Computed values

| Crystal | Case | Method | Remark | Shortest S-Mo contact [Å] | S solute Bader net charge [e] | Dilation normal to the GB plane relative to the clean GB [Å] |
|---|---|---|---|---|---|---|
| S at the Σ9 (114)[1-10] symmetric tilt grain boundary in bcc Mo | interstitially segregated, 4.75 solute atoms per square nanometre | r2SCAN | the solute changed the boundary's structure | 2.34 | -1.23 | 0.51 |